rev-vdW-DF2 gives InSbS (space group C2/m) a net magnetic moment of 0.00 μB per atom.
DFT-HSE06 predicts that CaGa2O4 (space group Pna21) has a net magnetic moment of 0.00 μB per atom.
r²SCAN+rVV10 predicts that CuIn2AsTe2 (space group I-4m2) has a net magnetic moment of 0.00 μB per atom.
r²SCANh predicts that La24In7GaO48 (space group Cm, #8) has a net magnetic moment of 0.00 μB per atom.
DFT-r2SCAN gives MgPd5Hg2 (space group I4/mmm, #139) a net magnetic moment of 0.00 μB per atom.
DFT-r2SCAN predicts that ScCu5Ga7 (space group Imm2, #44) has a net magnetic moment of 0.00 μB per atom.
DFT-r2SCAN predicts that Ca3SiO4Cl2 (space group P21/c, #14) has a net magnetic moment of 0.00 μB per atom.
r²SCAN+rVV10 gives LaBiO4 (space group P21/c, #14) a net magnetic moment of 0.00 μB per atom.
r²SCAN+rVV10 gives CaZnIn (space group Pnma) a net magnetic moment of 0.00 μB per atom.
r²SCAN+rVV10 predicts that Ca2GaSe4 (space group P21/c) has a net magnetic moment of 0.00 μB per atom.
DFT-r2SCAN predicts that RbKCl2 (space group R-3m) has a net magnetic moment of 0.00 μB per atom.
r²SCAN+rVV10 predicts that AgAu7 (space group Fm-3m, #225) has a net magnetic moment of 0.00 μB per atom.
DFT-r2SCAN predicts that Na3Sr2SbO6 (space group Fddd, #70) has a net magnetic moment of 0.00 μB per atom.
r²SCAN+rVV10 gives NaMgBi (space group P-62m, #189) a net magnetic moment of 0.00 μB per atom.
rev-vdW-DF2 predicts that telluronevskite (Bi3TeSe2) has a net magnetic moment of 0.00 μB per atom.
r²SCAN+rVV10 gives ScSiTe3 (space group P21/m, #11) a net magnetic moment of 0.00 μB per atom.
DFT-r2SCAN gives Sc2OsPb (space group Fm-3m, #225) a net magnetic moment of 0.00 μB per atom.
r²SCAN+rVV10 predicts that Ba3CuZn3 (space group C2/m, #12) has a net magnetic moment of 0.00 μB per atom.
HSEsol predicts that Cs7RaHg4Ge4Te16 (space group F222) has a net magnetic moment of 0.00 μB per atom.
DFT-r2SCAN gives ScZr4S8 (space group R-3m, #166) a net magnetic moment of 0.00 μB per atom.
DFT-r2SCAN predicts that ordered Zr0.5Ti1.5Sb (space group I4mm, #107) (remark: the magnetic order is undecided) has a net magnetic moment of 0.04 μB per atom.
DFT-PBEsol predicts that Zr2IrAl3 (space group P63/mmc, #194) has a net magnetic moment of 0.00 μB per atom.
DFT-r2SCAN predicts that TmPt7 (space group Fm-3m) (remark: 4f moments left out) has a net magnetic moment of 0.00 μB per atom.
DFT-r2SCAN gives Zr11Os4 (space group Fm-3m, #225) (remark: the magnetic order is undecided) a net magnetic moment of 0.01 μB per atom.